Calculated properties

The reaction O-[C3H9Si]* + Ni(dmap)2 → O-Ni(dmap)* + [C3H9Si]dmap (Ni(dmap)2 = bis(1-dimethylamino-2-propoxo)nickel) at a full inhibitor layer of (dimethylamino)trimethylsilane (bound by SiMe3(NMe2) + H* → SiC3H9* + C2H7N; 2.8 per nm²) on amorphous SiO2 with 4.1 OH per nm² (1.45 nm² cell, gas at 10 Pa) was studied in transition-state theory on r2SCAN+rVV10 (remark: not checked against measurements; a higher saddle may lie on the way; crowded by its periodic images; one patch of a glass that a learned potential made; the slab has a lower form; with estimated vibrations), where its log10 of the net rate per site in s⁻¹, ignoring competing reactions (150 °C) equals -30.5, its log10 of the net rate per site in s⁻¹, ignoring competing reactions (250 °C) equals -25.7 and its log10 of the net rate per site in s⁻¹, ignoring competing reactions (350 °C) equals -22.4.

Within transition-state theory on optB88-vdW//r2SCAN+rVV10, the reaction O-H* + HfCl4 → O-HfCl3* + HCl at a full inhibitor layer of butanethiol (bound by BuSH + OH* → C4H9S* + H2O; 5.5 per nm²), less one molecule per cell, on hydroxylated (0001) surface of wurtzite ZnO with 5.6 bridging OH groups per nm² (surface cell area 1.44 nm², p = 10 Pa) (remark: not checked against measurements; from a constrained structure, not a true saddle; the polar slab has an unscreened field; the top may be a constrained point on the way into the layer; with estimated vibrations) is found to have a log10 of the rate constant of the reaction from the adsorbed state in s⁻¹ (250 °C) of 7.6 and a log10 of the reaction probability per collision (250 °C) of -4.6.

The reaction Ru(EtCp)(dmpd) → C14H19Ru* + H* (by C-H scission; Ru(EtCp)(dmpd) = (2,4-dimethylpentadienyl)(ethylcyclopentadienyl)ruthenium) on pristine Pt(111) (surface cell area 1.07 nm², p = 10 Pa) was studied in transition-state theory on rev-vdW-DF2//r2SCAN+rVV10 (remark: this method missed its lab check on sticking probabilities; a higher saddle may lie on the way; crowded by its periodic images; its electronic state is in doubt), where its log10 of the reverse rate constant in s⁻¹ (250 °C) equals 6.1 and its log10 of the reaction probability per collision (250 °C) equals 0.0.

Within transition-state theory on optB88-vdW//r2SCAN+rVV10, the reaction [C7H7N]H* + Hf(NMe2)4 → [C7H7N]Hf(NMe2)3* + HNMe2 (Hf(NMe2)4 = tetrakis(dimethylamido)hafnium) at a full inhibitor layer of p-toluidine (bound by toluidine + OH* → C7H8N* + H2O; 4.2 per nm²) on amorphous HfO2 with 6.7 OH/nm² (surface cell area 1.19 nm², p = 10 Pa) (remark: not checked against measurements; from a constrained structure, not a true saddle; one patch of a glass that a learned potential made; the final products' energy is unknown; with estimated vibrations) is found to have a log10 of the net rate per site in s⁻¹, ignoring competing reactions (150 °C) of -54.3, a log10 of the net rate per site in s⁻¹, ignoring competing reactions (250 °C) of -45.4 and a log10 of the net rate per site in s⁻¹, ignoring competing reactions (350 °C) of -39.3.

Within transition-state theory on r2SCAN+rVV10, the reaction 2 C2H5S* → C4H10S* + S* at a full inhibitor layer of ethanethiol (bound by EtSH → C2H5S* + ½ H2; 5.0 per nm²) on bare TiN(100) (1.78 nm² cell) (remark: this method missed its lab check on layers' densities and losses; other bonds change too; the loss may only thin the layer; the product can fall back, so it assumes a further step that takes 1 s; the products may lie far above their lowest places; with estimated vibrations) is found to have a log10 of the net rate per site in s⁻¹, ignoring competing reactions (150 °C) of -4.5, a log10 of the net rate per site in s⁻¹, ignoring competing reactions (250 °C) of -1.4, a log10 of the net rate per site in s⁻¹, ignoring competing reactions (350 °C) of -0.9 and a log10 of the net rate per site in s⁻¹, ignoring competing reactions (450 °C) of -0.8.

The reaction 2 SiC4H11O3* → Si2C4H13O6* + C4H9* at a full inhibitor layer of butyltrihydroxysilane (bound by Si(nBu)(OH)3 → SiC4H11O3* + ½ H2; 5.2 per nm²) on pristine Mo(110) (1.54 nm² supercell) was studied in transition-state theory on r2SCAN+rVV10 (remark: this method missed its lab check on layers' densities and losses; from a constrained structure, not a true saddle; other bonds change too; the product can fall back, so it assumes a further step that takes 1 s; the products may lie far above their lowest places; with estimated vibrations), where its log10 of the net rate per site in s⁻¹, ignoring competing reactions (150 °C) equals -23.0, its log10 of the net rate per site in s⁻¹, ignoring competing reactions (250 °C) equals -18.6, its log10 of the net rate per site in s⁻¹, ignoring competing reactions (350 °C) equals -15.6 and its log10 of the net rate per site in s⁻¹, ignoring competing reactions (450 °C) equals -13.4.

Within transition-state theory on r2SCAN+rVV10, tetrakis(ethylmethylamido)hafnium adsorbed on a full inhibitor layer of pyridine (bound by pyridine → pyridine*; 2.5 per nm²) on pristine Ru(0001) (surface cell area 1.57 nm², p = 10 Pa) (remark: not checked against measurements; with estimated vibrations) is found to have a log10 of the equilibrium fractional coverage by the intact molecule, ignoring reactions (250 °C) of -7.2.

Within r2SCAN+rVV10, bis(ethylcyclopentadienyl)ruthenium adsorbed on a full inhibitor layer of phenol (bound by phenol → C6H5O* + H*; 1.7 per nm²), less one molecule per cell, on a-Si3N4 with 4.3 NH2/nm² and 4.3 NH/nm² (1.16 nm² supercell) (remark: one patch of a glass that a learned potential made; the slab has a lower form) is found to have a shortest distance from the molecule's C to the surface's H of 2.27 Å, a height of the precursor's Ru above the undisturbed layer's top heavy atom of -1.5 Å and a net Bader charge of the adsorbed molecule of -0.01 e.

The reaction [C4H9S]* + MoO2Cl2 → Cl* + [C4H9S]MoO2Cl at a full inhibitor layer of butanethiol (bound by BuSH + OH* → C4H9S* + H2O; 5.8 per nm²) on La2O3(0001) (hexagonal, hydroxylated, 10.0 OH/nm²) (1.20 nm² supercell) was studied in rev-vdW-DF2//r2SCAN+rVV10 (remark: not checked against measurements; from a constrained structure, not a true saddle; the constraint may raise the top; the slab has a lower form; the surface has many forms, and lower ones may exist), where its transition-state energy (relative to the separated reactants) equals 1.27 eV and its activation barrier (from the adsorbed state) equals 1.51 eV.

Within transition-state theory on rev-vdW-DF2//r2SCAN+rVV10, the reaction [C4H9S]* + MoCl5 → Cl* + [C4H9S]MoCl4 at a full inhibitor layer of butanethiol (bound by BuSH → C4H9S* + ½ H2; 5.6 per nm²), less one molecule per cell, on pristine Cu(110) (surface cell area 1.08 nm², p = 10 Pa) (remark: not checked against measurements; from a constrained structure, not a true saddle; the adsorbed precursor is ionized, so this holds only at about one per cell; the top may be a constrained point on the way into the layer; with estimated vibrations) is found to have a log10 of the rate constant of the reaction from the adsorbed state in s⁻¹ (400 °C) of 8.2.

The reaction [C4H9S]* + Zr(NMe2)4 → NMe2* + [C4H9S]Zr(NMe2)3 (Zr(NMe2)4 = tetrakis(dimethylamido)zirconium) at a full inhibitor layer of butanethiol (bound by BuSH + OH* → C4H9S* + H2O; 3.0 per nm²) on hydroxylated m-ZrO2(-111) slab carrying 4.5 bridging OH per nm² (surface cell area 1.33 nm², p = 10 Pa) was studied in transition-state theory on optB88-vdW//r2SCAN+rVV10 (remark: not checked against measurements; no saddle was found; the adsorbed product is only the whole precursor, with a bridging ligand; the products lie above the transition state; with estimated vibrations), where its log10 of the net rate per site in s⁻¹, ignoring competing reactions (150 °C) equals -6.0, its log10 of the net rate per site in s⁻¹, ignoring competing reactions (250 °C) equals -4.2 and its log10 of the net rate per site in s⁻¹, ignoring competing reactions (350 °C) equals -2.9.

The reaction C2H3O2* → C2H3O* + O* at a full inhibitor layer of acetic acid (bound by AcOH + OH* → C2H3O2* + H2O; 3.8 per nm²) on disordered RuO2 on Ru(0001) with an OH density of 3.8 nm⁻² (ruthenium native-oxide model) (1.57 nm² supercell) was studied in rev-vdW-DF2//r2SCAN+rVV10 (remark: r2SCAN+rVV10 missed its lab check on layers' densities and losses; its electronic state is in doubt; one patch of a glass that a learned potential made; the products may lie far above their lowest places), where its reaction energy (to the adsorbed products) equals 1.51 eV.

Within transition-state theory on r2SCAN+rVV10, the reaction [C4H9O3P]H* + MoO2Cl2 → [C4H9O3P]MoOCl2(OH)* at a full inhibitor layer of butylphosphonic acid (bound by BuPO3H2 → PC4H10O3* + H*; 2.8 per nm²) on wurtzite CoO(0001) with 5.7 bridging OH per nm² (a model of cobalt's native oxide) (1.40 nm² cell, gas at 10 Pa) (remark: not checked against measurements; with estimated vibrations) is found to have a log10 of the prefactor of the reaction from the adsorbed state in s⁻¹ (400 °C) of 13.2 and a log10 of the rate constant of the reaction from the adsorbed state in s⁻¹ (400 °C) of 12.2.

The reaction Hf(NMe2)4 → C8H23HfN4* + H* (by C-H scission; Hf(NMe2)4 = tetrakis(dimethylamido)hafnium) at a full inhibitor layer of 1-octanethiol (bound by OctSH → C8H17S* + ½ H2; 6.1 per nm²), less one molecule per cell, on bare W(110) (1.48 nm² cell) was studied in rev-vdW-DF2//r2SCAN+rVV10 (remark: not checked against measurements; from a constrained structure, not a true saddle; the inhibitors move aside, over an unknown barrier), where its transition-state energy (relative to the separated reactants) equals 5.05 eV, its activation barrier (from the adsorbed state) equals 5.57 eV and its shift of the transition-state energy by the inhibitor (inhibited less uninhibited surface, each at its best site) equals 8.09 eV.

Within ωB97M-V//r2SCAN+rVV10, the reaction N-H* + Hf(MeCp)2Me(OMe) → N-Hf(MeCp)2(OMe)* + CH4 (Hf(MeCp)2Me(OMe) = methoxo(methyl)bis(methylcyclopentadienyl)hafnium) on Si(100)-(2×1), with one NH2 and one H on each dimer, and every NH2 on the same side of the row (1.18 nm² cell) (remark: not checked against measurements) is found to have a reaction energy (from the separated reactants to the adsorbed products) of -1.76 eV, a reaction energy (from the separated reactants to the separated products) of -1.63 eV and a desorption energy of the gaseous product of 0.13 eV.

The reaction Ge-H* + aniline → Ge-NHPh* + H2 on Ge(100)-(2×1), with one H on each dimer atom (1.28 nm² cell, gas at 10 Pa) was studied in transition-state theory on HSE06-D3(BJ)//r2SCAN+rVV10 (remark: r2SCAN+rVV10 missed its lab check on sticking probabilities; a lower path may exist; with estimated vibrations), where its log10 of the net rate per site in s⁻¹, ignoring competing reactions (150 °C) equals -19.4, its log10 of the net rate per site in s⁻¹, ignoring competing reactions (250 °C) equals -15.8, its log10 of the net rate per site in s⁻¹, ignoring competing reactions (350 °C) equals -13.3 and its log10 of the net rate per site in s⁻¹, ignoring competing reactions (450 °C) equals -11.5.